First-principles data

Calculations on monoclinic Mg3Ti9O16 [Pm, monoclinic] with r²SCAN (remark: the magnetic order is undecided) yield a maximum magnetic moment on an individual atom of 0.66 μB and a saturation magnetisation μ_0M_s of 0.15 T. With r2SCAN+U, we obtain for orthorhombic ZnNiPt2O4 [F222, orthorhombic] a maximum magnetic moment on an individual atom of 1.62 μB, a saturation magnetisation μ_0M_s of 0.00 T and an energy by which FM order is favored over the best competing order of -33.2 meV per magnetic atom. Calculations on tetragonal V7MnFe16Ga4Al4 [I4/mmm, tetragonal] with r²SCAN yield a maximum magnetic moment on an individual atom of 2.70 μB, a saturation magnetisation μ_0M_s of 0.06 T and an energy by which FM order is favored over the best competing order of 1 meV per magnetic atom. With r²SCAN, we obtain for orthorhombic FeCoAs2 [Pmn21, orthorhombic] (remark: the magnetic order is undecided) a maximum magnetic moment on an individual atom of 1.57 μB, a saturation magnetisation μ_0M_s of 0.21 T, a magnitude of the spin polarisation P at the Fermi energy of 82 % and an energy by which FM order is favored over the best competing order of 2 meV per magnetic atom. With r²SCAN, we obtain for tetragonal BaLa2CoS5 [I4/mcm, tetragonal] a maximum magnetic moment on an individual atom of 2.26 μB, a saturation magnetisation μ_0M_s of 0.00 T and an energy by which FM order is favored over the best competing order of -12 meV per magnetic atom. With r2SCAN+U, we obtain for rhombohedral FeAuO2 [R-3m, rhombohedral] a maximum magnetic moment on an individual atom of 3.99 μB, a saturation magnetisation μ_0M_s of 0.00 T and an energy by which FM order is favored over the best competing order of -14 meV per magnetic atom. Calculations on trigonal ZnCo2Se4 [P3m1, trigonal] with r2SCAN+rVV10 yield a maximum magnetic moment on an individual atom of 1.84 μB, a saturation magnetisation μ_0M_s of 0.00 T, a magnitude of the spin polarisation P at the Fermi energy of 0.00 % and an energy by which FM order is favored over the best competing order of -76 meV per magnetic atom. With r²SCAN, we obtain for hexagonal lithium superoxide [P63/mmc, hexagonal] (remark: the magnetic order is undecided) a maximum magnetic moment on an individual atom of 0.32 μB, a saturation magnetisation μ_0M_s of 0.00 T, a magnitude of the spin polarisation P at the Fermi energy of 0.00 % and an energy by which FM order is favored over the best competing order of -2 meV per magnetic atom.